Compound & Symmetry & Method & d_min(Fe–first shell) [Å] & d_max from Fe to its first coordination shell [Å] \\
\hline
NiFe & C2/m, #12 & DFT-PBEsol & 2.425 & 2.534 \\